Calculated properties

trigonal SrGeTeO$_{6}$ (0001) with a hexagonal Ti$_{3}$Al (0001) overlayer | r2SCAN+rVV10 | minimum distance across the interface d$_{min}$ 3.03 Å | interfacial dipole shift 1.33 eV